DFT results

According to DFT-PBEsol, the (010) surface of ReFeP (space group Pnma) (5.6 Å film) has a near-Fermi-level density of states (DOS, window half-width ≈ 0.2 eV) of 0.983 states/eV per atom, a spin polarisation of the electronic states near the Fermi level of -11.38 % and a largest local magnetic moment (spin contribution) of 1.389 Bohr magnetons.
At the PET-MAD-S 1.6 (machine-learned potential) level, the P(C) defect (site 2 of 2) in Ti5C4N (space group R-3m) (sublattice concentration 1/16) shows a substitutional energy of 0.81 eV.
At the DFT (LDA) level, Ni4TiSi3 (space group Cmm2) (remark: doubtful: it includes the strain energy of another functional's geometry) shows a formation energy per atom of -0.51 eV atom⁻¹.
At the DFT-r2SCAN level, the K(Sn)⁰ defect (6-fold site) in ordered K0.5Na0.5SnCl3 (space group R3) (calculated in a cell of 30 atoms) (remark: doubtful: the moment doesn't fit the electron count, so bands are partly filled on this k-mesh) shows a net magnetic moment of the simulation cell (spin only) of 0.778 Bohr magnetons and a largest local magnetic moment (spin contribution) of 0.226 Bohr magnetons.